Simulation summary

Zr4Ta2NbVGe4 (C2/m) by DFT (LDA) (remark: doubtful: it includes the strain energy of another functional's geometry) -> energy relative to the composition-weighted average of Zr2TaNbGe2 and Zr2TaVGe2 in their Immm forms 8.570 meV atom⁻¹